First-principles data

PBEsol predicts that La3YLu2O9 (P3m1) (+1.5% [0001] uniaxial strain, lateral dimensions fixed) has a strain energy of 1.289 meV/atom and a σ (uniaxial, tension positive) of 2.252 GPa. PBEsol predicts that Cs2PdS2 (Cmc21) ((100) biaxial strain, ε = -2.4%) has a strain energy of 7.370 meV/atom and an average in-plane stress (tensile positive) of -1.758 GPa. r2SCAN predicts that BaSi2 (P4332) (-1.5% biaxial strain in the (001) plane) has a strain energy of 3.847 meV/atom and an average in-plane stress (tensile positive) of -1.588 GPa. MACE-MPA-0 (machine-learned potential) gives Mg2Sc6O (Fm-3m) ((001) biaxial strain, ε = -3.6%) a strain energy of 13.14 meV/atom and an average in-plane stress (tensile positive) of -3.095 GPa. rSCAN predicts that LaAlF6 (Fm-3m) (+2% [110] uniaxial strain, lateral dimensions fixed) has a strain energy of 2.166 meV/atom and a σ (uniaxial, tension positive) of 2.586 GPa. CHGNet 0.3.0+D3(BJ) (machine-learned potential) predicts that K2LaNb5O15 (P4/mbm) ((001) biaxial strain, ε = -2.4%) has a strain energy of 15.74 meV/atom and an average in-plane stress (tensile positive) of -7.634 GPa. PET-MAD-S 1.6 (machine-learned potential) gives LuScMn4C4 (F222) (under biaxial strain of +3.6% in the (001) plane, other dimensions fixed) a strain energy of 36.56 meV/atom and an average in-plane stress (tensile positive) of 14.15 GPa. MACE-MPA-0 (machine-learned potential) gives TiMnCo4 (F-43m) (under biaxial strain of +3% in the (001) plane, other dimensions fixed) a strain energy of 22.33 meV/atom and an average in-plane stress (tensile positive) of 8.918 GPa. MACE-MPA-0 (machine-learned potential) gives Ba3NiRu2Ir3As6 (F222) (under biaxial strain of +2.4% in the (100) plane, other dimensions fixed) a strain energy of 12.65 meV/atom and an average in-plane stress (tensile positive) of 3.565 GPa. HSE06 gives WC-type tantalum(III) nitride (under biaxial strain of -3.6% in the (10-10) plane, other dimensions fixed) a strain energy of 91.37 meV/atom and an average in-plane stress (tensile positive) of -41.49 GPa. r2SCAN gives Cs2UO4 (caesium uranate) (I4/mmm) (under biaxial strain of +2.25% in the (001) plane, other dimensions fixed) a strain energy of 10.13 meV/atom and an average in-plane stress (tensile positive) of 3.250 GPa. GFN1-xTB (tight binding) gives ordered AlAs0.75Sb0.25 (R3m) (-1% uniaxial strain parallel to [0001]) a strain energy of 0.643 meV/atom and a σ (uniaxial, tension positive) of -0.920 GPa. HSE06 gives Ni5In3 (Cmmm) ((010) biaxial strain, ε = -1.6%) a strain energy of 4.076 meV/atom and an average in-plane stress (tensile positive) of -3.090 GPa. PET-OMat-S (machine-learned potential) gives a two-dimensional (2D) nanosheet of HfSn2S6 (biaxial strain ε∥ = +4.8%) a strain energy of 41.48 meV/atom and a mean in-plane 2D stress (positive = tensile) of 3.168 N/m. r2SCAN predicts that cubic tin(IV) oxide (Pa-3) ([110], [001] shear strain component = +3.38%) has a strain energy of 4.993 meV/atom and a shear stress of 4.129 GPa. SevenNet-l3i5 (machine-learned potential) predicts that MgBi2O6 (P42/mnm) (+1.5% uniaxial strain along [110]) has a strain energy of 1.846 meV/atom and a σ (uniaxial, tension positive) of 2.909 GPa. PET-MAD-S 1.6 (machine-learned potential) predicts that Zr3NbTi2Ge4 (Amm2) (under biaxial strain of +1.6% in the (100) plane, other dimensions fixed) has a strain energy of 8.098 meV/atom and an average in-plane stress (tensile positive) of 4.362 GPa. PET-OMAD-S (machine-learned potential) gives Mg3MoN3 (Cmcm) (+0.8% biaxial strain in the (001) plane) (remark: doubtful: it relaxed to a cell whose proportions differ from the given one's by over 8%) a strain energy of -1.279 meV/atom and an average in-plane stress (tensile positive) of 1.809 GPa. r2SCAN gives Ag5FCl4 (I4/mmm) ((001) biaxial strain, ε = +2.4%) a strain energy of 3.197 meV/atom and an average in-plane stress (tensile positive) of 1.052 GPa. PBEsol gives CrSi (P213) (+3% biaxial strain in the (111) plane) a strain energy of 26.70 meV/atom and an average in-plane stress (tensile positive) of 11.42 GPa. MACE-MPA-0 (machine-learned potential) gives PdSe2 (palladium diselenide) (Pa-3) (+2% [010] uniaxial strain, lateral dimensions fixed) a strain energy of 2.079 meV/atom and a σ (uniaxial, tension positive) of 1.523 GPa. PBEsol predicts that HgAsP (C2) (-2.4% uniaxial strain parallel to [010]) (remark: doubtful) has a strain energy of 4.327 meV/atom. PET-OMat-S (machine-learned potential) gives ordered SnSe0.75Te0.25 (Cmmm) ((010) biaxial strain, ε = -1.2%) a strain energy of 3.162 meV/atom and an average in-plane stress (tensile positive) of -1.508 GPa. r2SCAN gives ordered Ag2Si0.5Ge0.5S3 (P1) (+2% [100] uniaxial strain, lateral dimensions fixed) a strain energy of 2.100 meV/atom and a σ (uniaxial, tension positive) of 1.646 GPa.